Simulation summary

Within HSE, platinum diselenide (Fd-3m) is found to have a calculated E_g of 1.31 eV. Experimentally, PtSe2 (1T, P-3m1) has a band gap of 0.62 eV (film, bilayer, scanning tunneling spectroscopy).
ordered Si0.5Sn0.5 (P-6m2) (at 2 GPa) was studied in HSE, where its calculated E_g equals 0.75 eV.